Calculated properties

With vdW-DF-C09, we obtain for cubic Al2CuRu (No. 225) a calculated band gap E_g of 0.00 eV.
Calculations on a neutral missing Sc atom (V(Sc)) (site 2 of 5) in monoclinic AlSc5YN7 (No. 8) (28-atom cell) with HSE06 (remark: doubtful: the moment doesn't fit the electron count, so bands are partly filled on this k-mesh) yield a calculated largest gap near E_F of 0.672 eV, a calculated energy separation between the highest filled and lowest empty states of 0.000 eV, a total spin moment m_s of the cell of 2.25 μB and a maximum site-projected spin moment of 0.482 μB.
Calculations on tetragonal Pd4ZrCa3 (No. 123) with r2SCAN yield an a of 3.419 Å, a length of lattice vector c of 14.36 Å, a volumetric mass density of 6.305 g/cm³, a ⟨d_NN⟩ of 2.943 Å and a separation of the closest pair of atoms of 2.818 Å.
Calculations on the (001) surface of cubic Ga12Mg (No. 204) (11.6 Å film) with HSE06 yield an electron work function of 4.19 eV.
With MS-B86bl, we obtain for an In atom occupying a Pd lattice site (In(Pd)) in tetragonal PdMgSrGe2 (No. 119) (1 in 5) (remark: doubtful: it includes the strain energy of another functional's geometry) a substitution energy of 0.65 eV.
Calculations on a Cs atom occupying a Ba lattice site (Cs(Ba)) in cubic BaF2 (1 in 8) with r2SCAN yield an a of 6.258 Å, an average distance from the dopant site to its 8 nearest neighbors of 2.891 Å and a per-atom volume change ΔV/V_0 of 3.088 %.
Calculations on monoclinic Ge4Si11C (No. 6) with HSE06 yield an electronic DOS in a window of about ±0.4 eV centered on the Fermi energy of 0.032 states/eV per atom.
Calculations on rhombohedral OsBaF6 (No. 148) with AM05 yield a magnetic moment per atom of 0.25 μB/atom.
With r2SCAN+D3(BJ)-ATM, we obtain for a Ge atom occupying a C lattice site (Ge(C)) (next to 1 Si, 2 Ti and 1 W) in monoclinic Ti2WSiC4 (No. 6) (1 in 16) an electronic DOS in a window of about ±0.4 eV centered on the Fermi energy of 0.331 states/eV per atom.
With r2SCAN, we obtain for orthorhombic CdMg2Ir4Si (No. 42) an electronic DOS in a window of about ±0.4 eV centered on the Fermi energy of 0.360 states/eV per atom and a mixing enthalpy with respect to I4/mmm Ir4Cd3Si and I4/mmm Ir4Mg3Si of -26.80 meV atom⁻¹.
Calculations on the (110) surface of monoclinic BiIn2O5 (No. 15) (10.0 Å film) with PBEsol (remark: doubtful: the cells may differ in a second way, such as a distortion that only some of them made, so their differences needn't come from the stated change) yield an ionization potential of 6.68 eV.
With PBEsol, we obtain for the (101) surface of AgCuGa4 (P4/mmm) (13.7 Å film) (remark: doubtful: the cells may differ in a second way, such as a distortion that only some of them made, so their differences needn't come from the stated change) a γ_surf of 0.88 J/m².
With PBEsol, we obtain for orthorhombic Ag3CuCs4O4 (No. 42) an electron band mass of 0.38 m_e.
Calculations on an Au atom occupying a Fe lattice site (Au(Fe)) (next to 7 Al and 3 Fe) in monoclinic Al7Fe5La (No. 5) (1 in 10) with PBEsol yield an electronic DOS in a window of about ±0.4 eV centered on the Fermi energy of 0.663 states/eV per atom, a spin polarization near the Fermi level of -18.44 %, a total spin moment m_s of the cell of 14.52 μB and a maximum site-projected spin moment of 2.146 μB.
Calculations on the (110) surface of orthorhombic Ga2ScN3 (No. 36) (9.7 Å film) with r2SCAN+D3(BJ)-ATM+SOC yield a conduction band minimum below the vacuum level of 2.39 eV.
Calculations on monoclinic Cu3SbTe3Se (No. 8) with PET-OMAD-S (machine-learned potential) yield a formation energy of -0.04 eV per atom.
With PBEsol, we obtain for WCr2 (P63/mmc) an electronic DOS in a window of about ±0.4 eV centered on the Fermi energy of 1.313 states/eV per atom, a VRH shear modulus G of 87.14 GPa, a modulus of elasticity (Hill average) of 238.2 GPa, an elastic tensor component C11 of 417.4 GPa, an elastic tensor component C12 of 257.0 GPa and an elastic tensor component C13 of 227.1 GPa.
Calculations on Ba2HfNbO6 (Fm-3m) with r2SCAN yield a formation energy of -3.43 eV per atom.
With r2SCAN, we obtain for monoclinic Lu2YFr3S6 (No. 12) a speed of sound (shear waves, polycrystal) of 2.151 km s⁻¹ and a θ_D from elastic constants of 231.1 K.
With PET-OMat-S (machine-learned potential), we obtain for triclinic W3Mg6O14N (No. 1) (far pair) a pair association energy (negative favors association) of 0.340 eV.
Calculations on cubic RuNaRb2F6 (No. 225) with r2SCAN+D3(BJ) yield a magnetic moment per atom of 0.10 μB/atom.
Calculations on the (010) surface of orthorhombic Zn3HgSTe3 (No. 38) (21.2 Å film) with HSE06 yield an ionization potential of 5.71 eV.
With AM05, we obtain for a neutral missing Ta atom (V(Ta)) (site 1 of 2) in monoclinic TiTa2HfO8 (No. 8) (36-atom cell, from the pure elements) (remark: doubtful: it includes the strain energy of another functional's geometry) a formation enthalpy of 0.93 eV.
With HSE12s, we obtain for the (100) surface of monoclinic NiCuO2 (No. 12) (12.1 Å film) (remark: doubtful) a magnetic moment per atom of 0.25 μB/atom.